Q: What does r2SCAN+rVV10 give for atomic F adsorbed on Si0.5Ge0.5(100)-(2×1), with one Cl on each dimer atom (adsorbate surface density 0.82 × 10¹⁸ m⁻²) (remark: one random arrangement of the alloy; a bond of the surface opens)?
A: The minimum F-Si distance between adsorbate F and surface Si is 1.61 Å.

Q: What does rev-vdW-DF2 give for MoF6 adsorbed on Si-terminated Mo5Si3(110)?
A: The nearest surface Si distance from adsorbate F is 1.74 Å, the nearest surface Mo distance from adsorbate F is 2.21 Å and the longest molybdenum-fluorine bond length in the adsorbate is 2.21 Å.